Calculated properties

With HSE06 ΔSCF on r²SCAN+rVV10 geometries, we obtain for a Si atom (bonded to N and 3 C) of intact adsorbed SiMe3(NMe2) on fluorinated wurtzite ZnO(10-10), with 11.9 F per nm² (coverage 0.75 per nm²) (remark: its lab check passed, but had no case like this; the surface is metastable, as it has a lower form; a bond of the surface opens) a BE(Si 2p3/2) relative to E_vac of the surface prior to adsorption (single-line experimental calibration) of 107.44 eV.
With PBEsol ΔSCF on r²SCAN+rVV10 geometries, we obtain for a surface Si atom (bonded to 2 Si, and to O and Ru of the adsorbate; 2.4 Å below the adsorbate-free surface's top heavy atom) beside reacted RuO4 (split into ORu (on Si) and 3 × O (on Si)) on NH2- and H-passivated Si(100)-2×1 (one of each per dimer, NH2 lining one side of the row and H the other) (adsorption density 0.85 nm⁻²) (remark: its lab check passed, but had no case like this; other products may be lower) a BE(Si 2p3/2) relative to E_vac of the surface prior to adsorption (single-line experimental calibration) of 104.09 eV and a binding energy offset of the silicon 2p3/2 photoemission peak from the substrate's own peak of 0.71 eV.